DFT results

Calculations on the 180° ferroelectric domain wall parallel to (100) in the polar orthorhombic (Pca2_1) phase of Hf0.5Zr0.5O2 (with the tetragonal pattern kept and the polar layers shifted by half a cell, cations ordered in planes that alternate along a) with LDA on r2SCAN+rVV10 geometries (remark: not checked against measurements; the functionals may have ended in unlike forms of the wall) yield a wall energy of 473.6 mJ/m².

Calculations on the reaction H(surface) + 1/2 Cl2(g) → Cl(surface) + 1/2 H2(g) on 4H-SiC(000-1) with each top C singly capped by H, 1.0 H per nm² of which are replaced by Cl (0.98 nm² slab cell) with r2SCAN+rVV10 (remark: this method missed its lab check on metals; on the hexagonally stacked one of this polytype's two terraces) yield a mean reaction energy between zero coverage and this coverage of -0.28 eV.

Calculations on AlSb (F-43m) with Si on 3.12% of the Al sites (5.4×10²⁰ cm⁻³) (periodic array of neutral dopants, at the undoped r2SCAN+rVV10 lattice, no spin-orbit coupling) with TASK on r2SCAN geometries (remark: not checked against measurements; the conduction band edge is ill-defined) yield a shift due to doping of the lowest-lying minority-spin state of the split conduction band minimum (CBM) of -0.192 eV, a spectral weight of the lowest component of the split conduction band minimum in the minority-spin channel of 27 %, a doping-induced energy shift of the second-lowest CBM sublevel, minority spin of 0.017 eV and a minority-spin spectral weight carried by the second-lowest level arising from the splitting of the conduction band minimum (CBM) of 66 %.

Calculations on an O atom (neighbours Ga at 1.83 Å (which has 4 O), Ga at 1.85 Å (4 O), In at 2.24 Å (5 O); 2.34 Å from the defect) at an O vacancy (charge +2; the missing O was bonded to 2 Ga and 1 Zn; nearest metals Ga at 2.1 Å, Ga at 2.4 Å, Ga at 2.8 Å, Ga at 3.0 Å and Zn at 3.2 Å) in a-In–Ga–Zn–O with cation ratio In:Ga:Zn = 1:4:1 (1 eV broadening applied, energy calibrant: measured ZnO peak) with r2SCAN with half a core hole (remark: such values missed their lab check; a learned potential made the glass) yield a photon energy at which the O K-edge absorption cross section first reaches 0.25 Mb of 532.48 eV, an absorption-weighted mean photon energy ⟨E⟩ at the O K edge from 528 to 548 eV of 538.77 eV, a 1st peak energy in O K-XANES (of 2 peaks) of 534.1 eV and an E_peak (O K-edge XAS, 2nd of 2 peaks) of 537.9 eV.